1. Mg3HgTe4 (I-42m): r2SCAN net magnetization 0.00 μB/atom
2. Ta2NbSe2S4 (Cm): r2SCAN net magnetization 0.00 μB/atom
3. Ti6NbRh5 (Immm): r2SCAN net magnetization 0.00 μB/atom
4. CuNbO3 (C2/m): PBEsol net magnetization 0.00 μB/atom
5. LiCu15Ga16Te16S16 (P1): r2SCANh net magnetization 0.00 μB/atom
6. Co2VSe3 (P2_1/m): r2SCAN+rVV10 net magnetization 0.00 μB/atom
7. Li2SiO3 (lithium metasilicate) (Cmc2_1): r2SCAN+rVV10 net magnetization 0.00 μB/atom
8. Mg32SnSi15 (Im-3m): r2SCANh net magnetization 0.00 μB/atom
9. HfZr4N4 (C2/m): r2SCAN+rVV10 net magnetization 0.00 μB/atom
10. Fe64SnSi63 (Pm-3m): PBEsol net magnetization 0.00 μB/atom
11. LuYRh8B8 (P-4m2): r2SCAN net magnetization 0.00 μB/atom
12. Ba5CdTa36O96 (C2): r2SCAN net magnetization 0.00 μB/atom
13. Ra7Ca2Mn3V2O20 (R-3m): r2SCAN+U net magnetization 0.00 μB/atom
14. trigonal tellurium (P3_121): r2SCAN+rVV10 net magnetization 0.00 μB/atom
15. Ag2GeS3 (Cc): r2SCAN+rVV10 net magnetization 0.00 μB/atom
16. InGaAl2O6 (C2/c): r2SCAN+rVV10 net magnetization 0.00 μB/atom
17. Sc2O2Te (I4/mmm): r2SCAN net magnetization 0.00 μB/atom
18. Li5Ni2Fe5O12 (Cm): r2SCAN+U net magnetization 0.00 μB/atom
19. AuAlS2 (P63/mmc): r2SCAN+rVV10 net magnetization 0.00 μB/atom
20. LiSn2VO6 (P2_1/c): r2SCAN+U net magnetization 0.00 μB/atom
21. Pr2BeSb4 (P-4m2): r2SCAN (remark: 4f moments left out) net magnetization 0.00 μB/atom
22. V2O(AsO4) (C2/m): r2SCAN net magnetization 0.27 μB/atom
23. BaAu3Ga2 (Cmcm): r2SCAN net magnetization 0.00 μB/atom
24. ZrFeP (Pnma): PBEsol net magnetization 0.00 μB/atom